First-principles data

Compound	Case	Functional	Remark	Core-level O 1s binding-energy shift (relative to O bonded to H and C in gaseous MeOH) [eV]
clean (110) surface of InP	O atom (in CH3O; bonded to C, and to In of the surface) of the adsorbed product of the step MeOH → OMe* + H* (MeOH dissociates at a bond to H), surface coverage 0.68 nm⁻²	PBEsol ΔSCF on r2SCAN+rVV10 geometries	not checked against measurements; the product may have lower forms	-4.47